First-principles data

Formula & Space group & Method & Result \\
\hline
Sr$_{2}$RhAs & Amm2 & r2SCAN+rVV10 & interband ε$_{2}$ at 3 eV 7.5; interband ε$_{2}$ at 5 eV 5.2 \\
KCaBe$_{2}$(BO$_{3}$)$_{2}$F & P$\bar{3}$1c & r2SCAN & n-type DOS effective mass 0.59 m_e; effective DOS N$_{c}$ (T = 300 K) 1.1e+19 per cm³; energy separation between the two lowest conduction bands 0.71 eV; m$_{h}$ 3.6 m_e; hole DOS mass m$_{dh}$ 11 m_e; effective density of states for holes at room temperature 9.7e+20 per cm³ \\
ZrCo$_{3}$ & R$\bar{3}$m & r2SCAN & Zr 4d PDOS per atom integrated over occupied states 3.2; mean energy of the filled zirconium 4d states measured from the Fermi level -2.67 eV; Co 3d PDOS per atom integrated over occupied states 7.8; mean energy of the filled cobalt 3d states measured from the Fermi level -2.64 eV \\
Y$_{3}$Mg$_{3}$Ag$_{2}$Al & P$\bar{6}$2m & r2SCAN & small-sphere absorption in water over the 400–700 nm range 22 μm²/μm³; small-sphere absorption in water over the 700–1350 nm range 5.4 μm²/μm³ \\